DFT results

Ti2VMo5 (I4/mmm), Nb substituting for V, 1 in 4
functional: LDA
near-Fermi-level density of states (DOS, window half-width ≈ 0.4 eV): 1.025 states/eV per atom

Mg8Ga (I4/mmm), (001) surface, 8.8 Å film
functional: WC
calculated band gap: 0.00 eV